DFT results

Calculations on the (110) surface plane of zinc gallium vanadium oxide (ZnGa2VO6) [#15] (outermost layer O, subsurface O and V, from the bulk band edges) with r2SCAN+U yield an ionisation energy of 6.37 eV.
With r2SCAN, we obtain for the (11-20) surface plane of magnesium iridium oxide (Mg3IrO6) [#148] (outermost layer a half layer of Mg, subsurface O) an E_surf of 1.23 J/m^2.